{"compound": "ordered Mg0.5Hg0.5O", "space_group": "R-3m", "method": "DFT (PBEsol)", "lowest optical phonon frequency at Γ (imaginary shown as negative) [1/cm]": 133.6, "average ε∞": 5.294, "static refractive index n(0) averaged over directions": 2.301}
{"compound": "Y2SnTe4", "space_group": "C2/m", "method": "MACE-MPA-0 (machine-learned potential)", "lowest optical phonon frequency at Γ (imaginary shown as negative) [1/cm]": 44.26}
{"compound": "CaZnSn", "space_group": "C2/m", "method": "DFT (PBEsol)", "lowest optical phonon frequency at Γ (imaginary shown as negative) [1/cm]": 67.13, "total EPC strength λ": 0.444, "conduction-electron mean free path at room temperature [nm]": 5.870}
{"compound": "Ba2CrSbO6", "space_group": "Fm-3m", "system": "+1.5% biaxial strain in the (111) plane, other dimensions held", "method": "PBE0", "lowest optical phonon frequency at Γ (imaginary shown as negative) [1/cm]": 122.2}
{"compound": "ScTiPd4Al2", "space_group": "P4/mmm", "method": "MACE-MPA-0 (machine-learned potential)", "lowest optical phonon frequency at Γ (imaginary shown as negative) [1/cm]": 51.96}
{"compound": "CrTiSiC3", "space_group": "P3m1", "system": "on the lattice of WTiSiC3", "method": "r2SCAN meta-GGA", "lowest optical phonon frequency at Γ (imaginary shown as negative) [1/cm]": 91.71}
{"compound": "AlInGaBAs4", "space_group": "Pm", "system": "at 6 GPa", "method": "vdW-DF2", "lowest optical phonon frequency at Γ (imaginary shown as negative) [1/cm]": 46.04}
{"compound": "Pt3Li2", "space_group": "P-3m1", "method": "HSE06 hybrid DFT", "lowest optical phonon frequency at Γ (imaginary shown as negative) [1/cm]": 31.01}
{"compound": "TaCu2In", "space_group": "Fm-3m", "system": "+3% biaxial strain in the (110) plane, other dimensions held", "method": "DFT (PBEsol)", "lowest optical phonon frequency at Γ (imaginary shown as negative) [1/cm]": 110.9}
{"compound": "Mg2Be3S2Se3", "space_group": "R3m", "method": "PET-OMAD-S (machine-learned potential)", "lowest optical phonon frequency at Γ (imaginary shown as negative) [1/cm]": 39.54}
{"compound": "AlAsO4", "space_group": "P2_1", "system": "on the lattice of AlPO4", "method": "MACE-MPA-0 (machine-learned potential)", "lowest optical phonon frequency at Γ (imaginary shown as negative) [1/cm]": -26.50}
{"compound": "stannite Cu2CdSnS4", "space_group": "I-42m", "system": "+2.4% uniaxial strain along [001], other dimensions held", "method": "DFT (PBEsol)", "lowest optical phonon frequency at Γ (imaginary shown as negative) [1/cm]": 63.39}